{"compound": "hexagonal Hf1 Zr2", "space_group": "P6/mmm", "method": "r²SCAN", "ρ [g/cc]": 8.82, "signed distance to the hull of all other phases (positive above) [meV/atom]": -30, "cohesive energy [eV atom⁻¹]": 5.94, "DOS at E_F [per eV per atom]": 0.67}
{"compound": "trigonal In3 S2 Sb1 Se1", "space_group": "P3m1", "method": "r²SCAN+rVV10", "ρ [g/cc]": 5.05, "signed distance to the hull of all other phases (positive above) [meV/atom]": 31, "cohesive energy [eV atom⁻¹]": 3.36}
{"compound": "tetragonal B2 Re1 W2", "space_group": "P4/mnc", "method": "r²SCAN", "ρ [g/cc]": 16.93, "cohesive energy [eV atom⁻¹]": 7.43, "DOS at E_F [per eV per atom]": 0.62}
{"compound": "cubic Pt1 Ti1 Zn2", "space_group": "F-43m", "method": "r²SCAN", "ρ [g/cc]": 10.67, "signed distance to the hull of all other phases (positive above) [meV/atom]": 10, "cohesive energy [eV atom⁻¹]": 3.93, "DOS at E_F [per eV per atom]": 0.38}
{"compound": "NiRu2Be3", "space_group": "P63/mmc", "method": "r²SCAN", "ρ [g/cc]": 8.04, "cohesive energy [eV atom⁻¹]": 5.10, "DOS at E_F [per eV per atom]": 0.72}
{"compound": "monoclinic Al3 Cr2 H5 O10", "space_group": "Cm", "method": "PBE", "ρ [g/cc]": 3.46, "signed distance to the hull of all other phases (positive above) [meV/atom]": 13, "cohesive energy [eV atom⁻¹]": 5.06}
{"compound": "Na2ZnSiO4", "space_group": "Pc", "method": "r²SCAN", "ρ [g/cc]": 3.39, "signed distance to the hull of all other phases (positive above) [meV/atom]": -19, "cohesive energy [eV atom⁻¹]": 4.80, "experiment": "density = 3.4 g/cm³ (single crystal)"}
{"compound": "orthorhombic Ga2 Ge4 Li1 Mn6", "space_group": "Amm2", "method": "r²SCAN", "ρ [g/cc]": 6.50, "signed distance to the hull of all other phases (positive above) [meV/atom]": 71, "cohesive energy [eV atom⁻¹]": 3.40, "DOS at E_F [per eV per atom]": 0.41}
{"compound": "Pb3Cr2O8", "space_group": "C2/c", "method": "r²SCAN+U", "ρ [g/cc]": 7.13, "signed distance to the hull of all other phases (positive above) [meV/atom]": 82}
{"compound": "L10 VIr", "space_group": "P4/mmm", "method": "PBE", "ρ [g/cc]": 14.53, "signed distance to the hull of all other phases (positive above) [meV/atom]": 27, "cohesive energy [eV atom⁻¹]": 6.86, "DOS at E_F [per eV per atom]": 1.12}
{"compound": "Nb2FeB2", "space_group": "P4/mbm", "method": "PBE", "ρ [g/cc]": 7.66, "signed distance to the hull of all other phases (positive above) [meV/atom]": 24, "cohesive energy [eV atom⁻¹]": 6.92, "DOS at E_F [per eV per atom]": 0.43}
{"compound": "cubic C1 Sr3 Te1", "space_group": "Pm-3m", "method": "r²SCAN+rVV10", "ρ [g/cc]": 4.39, "cohesive energy [eV atom⁻¹]": 3.75, "DOS at E_F [per eV per atom]": 0.19}
{"compound": "tetragonal Nb1 O4 Ti1", "space_group": "I-4m2", "method": "r²SCAN", "ρ [g/cc]": 4.58, "cohesive energy [eV atom⁻¹]": 6.76, "DOS at E_F [per eV per atom]": 0.439}
{"compound": "orthorhombic F5 O4 P3", "space_group": "Cmc21", "method": "r²SCAN+D4", "ρ [g/cc]": 2.15, "signed distance to the hull of all other phases (positive above) [meV/atom]": 46}
{"compound": "monoclinic Al1 Be1 F1 O4 Si1", "space_group": "Cc", "method": "r²SCAN", "ρ [g/cc]": 3.36, "cohesive energy [eV atom⁻¹]": 6.24}
{"compound": "cubic Ge1 Sb1 V6", "space_group": "Pm-3", "method": "r²SCAN", "ρ [g/cc]": 7.39, "signed distance to the hull of all other phases (positive above) [meV/atom]": 16, "cohesive energy [eV atom⁻¹]": 4.62, "DOS at E_F [per eV per atom]": 1.01}
{"compound": "β-cristobalite SiO2", "space_group": "I-42d", "method": "PBE", "ρ [g/cc]": 2.14, "signed distance to the hull of all other phases (positive above) [meV/atom]": -340, "cohesive energy [eV atom⁻¹]": 6.39, "experiment": "SiO2 (hexagonal): density = 2650 kg/m³ (298 K); SiO2 (α-quartz, P3221): cohesive energy = 1859 kJ/mol (298 K, enthalpy of atomisation from thermochemical data)"}
{"compound": "TmFeNi3B4", "space_group": "Pmm2", "method": "PBE", "ρ [g/cc]": 8.36, "signed distance to the hull of all other phases (positive above) [meV/atom]": 42, "DOS at E_F [per eV per atom]": 0.43}
{"compound": "orthorhombic H2 O2 Pb1", "space_group": "Aea2", "method": "r²SCAN+rVV10", "ρ [g/cc]": 5.80, "cohesive energy [eV atom⁻¹]": 3.78, "experiment": "H2 O2 Pb1 (phase not stated): density = 5.69 g/cm³"}
{"compound": "cubic Bi1 Rh1 Te1", "space_group": "P213", "method": "PBE", "ρ [g/cc]": 10.13, "signed distance to the hull of all other phases (positive above) [meV/atom]": -57, "cohesive energy [eV atom⁻¹]": 3.91, "experiment": "Bi1 Rh1 Te1 (pyrite type): density = 10.61 g/cm³ (298 K, X-ray density)"}
{"compound": "cubic Ga1 Os2 Ta1", "space_group": "Fm-3m", "method": "PBE", "ρ [g/cc]": 17.24, "cohesive energy [eV atom⁻¹]": 7.18, "DOS at E_F [per eV per atom]": 0.05}
{"compound": "cubic Ge1 O3 Sr1", "space_group": "Pm-3m", "method": "r²SCAN", "ρ [g/cc]": 6.29, "signed distance to the hull of all other phases (positive above) [meV/atom]": 84, "cohesive energy [eV atom⁻¹]": 5.28, "experiment": "Ge1 O3 Sr1 (triclinic, P-1): density = 4.47 g/cm³ (direct density measurement)"}
{"compound": "Ce2RuIr3", "space_group": "R-3m", "system": "no spin", "method": "r²SCAN", "ρ [g/cc]": 14.68, "cohesive energy [eV atom⁻¹]": 6.62, "DOS at E_F [per eV per atom]": 1.90}
{"compound": "DyPt2AlSi", "space_group": "P4/nmm", "method": "PBE", "ρ [g/cc]": 11.25, "signed distance to the hull of all other phases (positive above) [meV/atom]": 5, "DOS at E_F [per eV per atom]": 0.57}
{"compound": "monoclinic Hg3 Na5", "space_group": "C2/m", "method": "PBE", "ρ [g/cc]": 5.11, "signed distance to the hull of all other phases (positive above) [meV/atom]": 4, "cohesive energy [eV atom⁻¹]": 0.95, "DOS at E_F [per eV per atom]": 0.39}
{"compound": "monoclinic ordered Hf0.5Zr0.5Se2", "space_group": "P2/m", "method": "r²SCAN+rVV10", "ρ [g/cc]": 6.38, "signed distance to the hull of all other phases (positive above) [meV/atom]": 1, "cohesive energy [eV atom⁻¹]": 5.47}
{"compound": "tetragonal TlReO4", "method": "r²SCAN", "ρ [g/cc]": 6.90, "cohesive energy [eV atom⁻¹]": 5.16, "experiment": "TlReO4 (phase not stated): density = 6.89 g/cm³"}
{"compound": "triclinic Cl14 Hg7 O32 Si16", "space_group": "P-1", "method": "r²SCAN+rVV10", "ρ [g/cc]": 3.72, "signed distance to the hull of all other phases (positive above) [meV/atom]": 37, "cohesive energy [eV atom⁻¹]": 5.12}
{"compound": "MgAu2O4", "space_group": "I41/a", "method": "r²SCAN+rVV10", "ρ [g/cc]": 7.58, "cohesive energy [eV atom⁻¹]": 3.72}
{"compound": "Sr4MnO5", "space_group": "P21/m", "method": "r²SCAN+U", "ρ [g/cc]": 5.07, "signed distance to the hull of all other phases (positive above) [meV/atom]": 68}
{"compound": "rhombohedral Cs2 N2 S1 Zn3", "space_group": "R-3m", "method": "r²SCAN", "ρ [g/cc]": 4.67, "signed distance to the hull of all other phases (positive above) [meV/atom]": 173, "cohesive energy [eV atom⁻¹]": 2.60}
{"compound": "tetragonal B2 Ni2 Sc1", "space_group": "I4/mmm", "method": "r²SCAN", "ρ [g/cc]": 6.05, "cohesive energy [eV atom⁻¹]": 5.75, "DOS at E_F [per eV per atom]": 0.601}